Simulation summary

PBE run on HfVB2 (space group Pmn2_1, #31), under +2.25% shear between [001] and [010] finished: DOS near E_F (about ±0.2 eV) = 0.416 states/eV per atom
LDA+SOC run on orthorhombic PdSn, biaxially strained by +2% in the (100) plane finished: DOS near E_F (about ±0.2 eV) = 0.291 states/eV per atom
PBEsol run on HfSiSe (space group P4/nmm, #129), constrained to the HfSiS lattice finished: DOS near E_F (about ±0.2 eV) = 0.158 states/eV per atom
PBEsol run on WReS4 (space group P-6m2, #187), constrained to the WReSe4 lattice finished: DOS near E_F (about ±0.2 eV) = 0.407 states/eV per atom
PBEsol+SOC run on Ru2AsS (space group Pmm2), at 10 GPa finished: DOS near E_F (about ±0.2 eV) = 0.515 states/eV per atom, average electron speed at the Fermi level = 3.740 10⁵ m/s
PBE run on LaZn5 (space group P6/mmm, #191) finished: DOS near E_F (about ±0.2 eV) = 0.397 states/eV per atom
PBEsol run on MnSb (space group P6_3/mmc, #194) finished: DOS near E_F (about ±0.2 eV) = 0.755 states/eV per atom, average electron speed at the Fermi level = 3.039 10⁵ m/s, electron spin polarization in an energy window around E_F = -25.74 %, maximum local spin moment = 2.876 μB; vs expt.: ordered moment = 3.3 μB (NiAs type, powder, for Mn, 293 K, magnetic form factor extrapolated to zero scattering vector, neutron diffraction)
PBE run on Na2ZnMnO4 (space group P-6m2, #187) finished: DOS near E_F (about ±0.2 eV) = 0.530 states/eV per atom
SCAN run on InBPAs (space group Pmm2, #25) (remark: doubtful) finished: DOS near E_F (about ±0.2 eV) = 0.039 states/eV per atom
PBE run on IrAuGe2 (space group Pmn2_1, #31) finished: DOS near E_F (about ±0.2 eV) = 0.348 states/eV per atom
GFN1-xTB (tight binding) run on CSi3 (space group P-4m2, #115), under +1.5% shear between [100] and [001] finished: DOS near E_F (about ±0.2 eV) = 0.102 states/eV per atom, strain energy = 1.036 meV atom⁻¹, tangential stress = 1.339 GPa
SCAN run on TaNiGa2 (space group I4/mmm, #139), constrained to the TaNiAl2 lattice finished: DOS near E_F (about ±0.2 eV) = 0.997 states/eV per atom, average electron speed at the Fermi level = 2.386 10⁵ m/s, electron spin polarization in an energy window around E_F = -9.70 %, maximum local spin moment = 0.403 μB
LDA run on HfZrTiN3 (space group P3m1) finished: DOS near E_F (about ±0.2 eV) = 0.327 states/eV per atom
PBE run on Sb (space group Pm-3m, #221), at a pressure of 6 GPa (remark: doubtful) finished: DOS near E_F (about ±0.2 eV) = 0.447 states/eV per atom
PBEsol run on NbVC2 (space group R-3m, #166) finished: DOS near E_F (about ±0.2 eV) = 0.433 states/eV per atom, average electron speed at the Fermi level = 4.838 10⁵ m/s
PBEsol run on NbTi3Si2Ge2 (space group Pmmm, #47), under uniaxial strain of +1% in the [001] direction finished: DOS near E_F (about ±0.2 eV) = 0.625 states/eV per atom, strain energy = 0.611 meV atom⁻¹, uniaxial normal stress (compression negative) = 1.272 GPa